Simulation summary

Q: What does TASK give for an O vacancy with added H near the interface of amorphous HfO2 on amorphous SiO2 (0.8 Å into the amorphous SiO2 from interface 1) (remark: one site in one model; the passivant doesn't stay bonded at the defect; the same calculation in HSE06 missed its lab check)?
A: The transition level above valence band of amorphous HfO2 (+3/+1) is 1.07 eV.